{"compound": "gaseous MoF4Cl2⁺", "system": "doublet, cation of: dichlorotetrafluoromolybdenum", "method": "ωB97X-D3(BJ)", "r(Mo-F) (center to ligand) [Å]": 1.792, "shortest Mo–Cl bond length (central atom to ligand) [Å]": 2.128, "longest centre–ligand distance r_max(Mo–Cl) [Å]": 2.779, "θ_Cl-Mo-Cl [degrees]": 180, "smallest angle between Mo–Cl and Mo–F bonds at the same Mo atom [degrees]": 77, "maximum Cl-Mo-F angle [degrees]": 103}
{"compound": "the gas-phase dissociative ionization e⁻ + SiMe3(OEt) → SiMe3⁺ + OEt + 2 e⁻", "method": "CCSD(T)//ωB97X-D3(BJ)", "remark": "not checked against measurements; a structure keeps a stray imaginary mode", "thermodynamic energy threshold E_thr at 0 K [eV]": 11.37}
{"compound": "bare RuAl(110)", "system": "C atom (bonded to H and 2 C, and to Ru of the surface; one of 4 alike) of intact adsorbed aniline, coverage 1.00 per nm²", "method": "RPBE ΔSCF on r2SCAN+rVV10 geometries", "remark": "not checked against measurements", "EB(C 1s) + φ(adsorbate-free surface) − EB(C 1s of aniline gas, site bonded to H and 2 C with heavy atoms at 1.39 and 1.39 Å) [eV]": -1.11}
{"compound": "the reaction Ru(EtCp)2* → Ru(cyclo[C(CHCH3)CHCHCHCH])(EtCp)* + H* on Ru(0001) precovered with 7.5 NH per nm²", "system": "1.59 nm² cell", "method": "harmonic transition-state theory on r2SCAN+rVV10//rev-vdW-DF2", "remark": "the same calculation in rev-vdW-DF2 missed its lab check on clean surfaces' barriers; any barrier to entering the layer is left out; may be too fast, as any rise to the separated fragments isn't counted", "log10(reaction probability per collision from the gas) at 300 °C, site blocking by the layer ignored": -1.5}
{"compound": "TiCl₄(g) + 4/3 Si₃H₈(g) → TiSi₂(s) + 2 SiCl₂(g) + 16/3 H₂(g)", "method": "ωB97M(2) with measured sublimation enthalpies and rev-vdW-DF2's formation energy of the solid", "remark": "the same calculation in ωB97M-V missed its lab check", "enthalpy change of the reaction at 298 K [eV]": 1.52}
{"compound": "zinc-blende GaP", "system": "interstitial nitrogen atom", "method": "HSE", "remark": "a lower state may be missing; this method missed its lab check", "(1+/0) charge transition level above the VBM [eV]": 0.45, "(1+/0) charge transition level below the CBM [eV]": 1.81, "(0/1−) charge transition level above the VBM [eV]": 1.44, "(0/1−) charge transition level below the CBM [eV]": 0.82}
{"compound": "bare Mo(110) substrate", "system": "ordered monolayer of the phosphonic acid C10H6F17O3P (R-PO(OH)2 → RPO3* + H2, R = 1H,1H,2H,2H-perfluorodecyl), 2.38 molecules/nm², 1 per cell", "method": "r2SCAN+rVV10 on rev-vdW-DF2 geometries", "remark": "this kind of calculation missed its lab check; such changes were mostly too negative", "coating-induced work function change [eV]": -0.55}
{"compound": "the gas-phase reaction Bi(NMe2)3 + NH3 → Bi(NH2)(NMe2)2 + HNMe2", "method": "PBE0-D3(BJ)", "remark": "not checked against measurements; the barrier from the reactants' complex may be much higher", "HTS − ΣH(separated reactants) at 298 K, one step [kJ/mol]": 44.5, "entropy of activation at 298 K and 1 bar (elementary step, from separated reactants) [J/(mol K)]": -151}
{"compound": "amorphous mixed oxide of indium, gallium and zinc in the atomic proportions 1:1:2", "system": "Zn atom (bonded to 5 O at 2.01 to 2.18 Å), no defects, quench #3", "method": "HSE06 on r2SCAN geometries", "remark": "such values missed their lab check; a learned potential made the glass", "C_Q(⁶⁷Zn) [MHz]": 15.4}
{"compound": "oxygen interstitial in an ruthenium(0001)/amorphous Al₂O₃/ruthenium(0001) stack", "system": "3.5 angstrom beneath interface no. 1 within the electrode, 10.5×10¹³ per square centimetre", "method": "GGA-PBEsol", "remark": "one site in one model; not checked against measurements", "ΔEf at the gate-electrode Fermi level, O₂ molecules as reference [eV]": 0.87}
{"compound": "Si dangling bond with two Si and one O back bonds near the Si(001)/Al₂O₃ interface", "system": "0.6 Å into the Si from interface 1, the upper (001) face of Si against Al2O3, total charge +1, reaction: Si-H + H in a bond of the channel → bare Si + H2", "method": "HISS", "remark": "one path at one site in one model; an end point may not be fully relaxed; more than one step, with one saddle converged; the path dips below its end; the same calculation in HSE06 missed its lab check", "reverse energy barrier [eV]": 0.74}
{"compound": "the gas-phase dissociation FeCl(CO)⁺ → Fe(CO) + Cl⁺", "method": "ωB97M-V//ωB97X-D3(BJ)", "remark": "not checked against measurements; a ground state's spin is unsure", "energy change on dissociation at 0 K [eV]": 9.96}
{"compound": "elementary step Si₃H₈* + * → SiH₃SiH₂SiH₂* + H* on tetragonal MoSi₂(112) with Si termination", "method": "rev-vdW-DF2", "transition-state Si–H bond length for the bond being broken [Å]": 1.66, "ν‡ (magnitude of the imaginary frequency, fixed slab) [cm-1]": 205, "net QTAIM charge on the adsorbate in the transition state [e]": -0.27, "ΔZPE‡ (forward) [eV]": -0.08}
{"compound": "the CsCl-type NiAl(110) / Al-terminated θ-CuAl2(110) junction", "system": "listed from the bottom up, matched at 7:4 surface cells, strained by up to 2.6%, close-packed rows parallel", "method": "LAK + Landauer transport", "remark": "the same calculation in r2SCAN missed its lab check on sharp joins of pure metals; an idealized interface; may not be converged; a lower structure may exist", "areal resistance [fΩ m²]": 0.988, "average electron reflection probability R from the lower NiAl side [%]": 52.8, "R̄ for electrons incident from the upper CuAl₂ [%]": 43.2, "ballistic Landauer conductance per unit area [×10¹⁵ S/m²]": 0.4859}
{"compound": "the aqueous conversion of [Zn(C6H5N3)(H2O)5]²⁺ (octahedral, singlet, ligand bound by 1 ring N, protonated at ring N) to [Zn(C6H5N3)(H2O)4]²⁺ (trigonal bipyramidal, singlet, ligand bound by 1 ring N, protonated at ring N)", "system": "balanced by liquid water; ligand, in any protonation state: benzotriazole", "method": "LC-ωPBE-D3(BJ)/SMD//B3LYP-D4 with no outer waters", "remark": "not checked against measurements", "standard Gibbs energy change (ΔG°, 25 °C) [kJ/mol]": 5.1}
{"compound": "rutile SnO₂", "system": "oxygen self-interstitial, charge +1, spin 1/2, about C1 symmetry, nucleus: O with 3 Sn at 2.05 to 2.11 Å, 2.63 Å from the atom with the most spin", "method": "HSE", "¹⁷O isotropic hyperfine coupling constant [MHz]": -4.82, "b(¹⁷O) in A∥ = a + 2b [MHz]": -2.67, "¹⁷O quadrupole coupling constant [MHz]": 6.74, "asymmetry parameter η": 0.34, "local spin population from Voronoi analysis [electrons]": 0.014, "s contribution to the site's PAW-sphere spin magnetisation [electrons]": 0.001}